{"compound": "LiMgBi", "space_group": "P6₃mc, hexagonal", "method": "HLE16", "hole effective mass mh* harmonically averaged over directions [m0]": 0.094}
{"compound": "HfSeH₂", "space_group": "R3m, rhombohedral", "system": "-0.75% isotropic strain within the (0001) plane", "method": "HSE06", "atomic volume [A^3/atom]": 11.8}
{"compound": "TiNb₂Al₉", "space_group": "Fmmm, orthorhombic", "method": "PET-MAD-S 1.6 (machine-learned potential)", "formation enthalpy [eV atom⁻¹]": -0.46}
{"compound": "CaZn₂O₃", "space_group": "P31m, trigonal", "method": "PBEsol", "remark": "without LO-TO splitting", "highest-frequency Γ mode without LO–TO splitting [cm^-1]": 568}
{"compound": "CdI2-type zirconium ditelluride", "system": "+4.5% strain along the [11̄00] axis, no transverse cell relaxation", "method": "rVV10", "mean density of states in a window of roughly ±0.2 eV centred on EF [states/eV per atom]": 0.289, "mean carrier speed at the Fermi energy [10⁵ m/s]": 3.554, "E_strain [meV atom⁻¹]": 12.80, "uniaxial stress σ (positive in tension) [GPa]": 2.851}
{"compound": "Na2CsNbO4", "space_group": "I-42m", "system": "-1% biaxial strain in the (001) plane", "method": "PET-OMAD-S (machine-learned potential)", "remark": "without LO-TO splitting", "highest-frequency Γ mode without LO–TO splitting [cm^-1]": 788}
{"compound": "Li2AgAsS4", "space_group": "I-42m", "method": "optB88-vdW", "computed energy gap [eV]": 1.41}
{"compound": "Li₄HgN₂", "space_group": "R3̄m, rhombohedral", "method": "vdW-DF2", "average electron effective mass [m0]": 0.58}
{"compound": "Hf2PdH2", "space_group": "I4/mmm", "method": "PBEsol", "mean density of states in a window of roughly ±0.2 eV centred on EF [states/eV per atom]": 0.632, "isotropically averaged Drude plasma energy [eV]": 5.099, "intraband plasma frequency ωp (E ∥ ab) [eV]": 5.219, "free-carrier plasma energy in the c direction [eV]": 4.850, "ρ0λ averaged over transport directions [10⁻¹⁶ Ω m²]": 8.683, "in-plane ρ0 × λ (⊥ c) [10⁻¹⁶ Ω m²]": 8.407}
{"compound": "BaAuSi₂P₃", "space_group": "P2₁/m, monoclinic", "method": "r2SCAN", "crystal density [g/cm³]": 4.860, "average nearest-neighbour interatomic distance [Å]": 2.433, "lattice constant a [Å]": 4.723, "unit-cell edge length b [Å]": 10.48, "lattice parameter c [Å]": 6.994, "conventional unit cell angle β [deg]": 107.4}
{"compound": "LiCa₂AgF₆", "space_group": "R3, rhombohedral", "method": "AK13", "orientationally averaged electronic relative permittivity εr,∞": 2.079, "long-wavelength index of refraction (isotropic average)": 1.442, "linear birefringence (e-ray index minus o-ray index)": -0.009}
{"compound": "TiZnBi", "space_group": "I4/mmm, tetragonal", "method": "HSE06", "computed energy gap [eV]": 0.00}